[PBE] BaTiO3 in Amm2, Ni substituting for Ti, 16.7% Ni: lattice constant a = 3.961 Å, lattice parameter b = 5.774 Å, c-axis length = 5.833 Å, ⟨d⟩ from the doped site to its 4 NNs = 1.924 Å, per-atom volume change ΔV/V0 = -1.548 %
[PBEsol] Ti2NbAl3(10-10) in P-3m1, No. 164, 11.7 Å slab: electron work function = 4.12 eV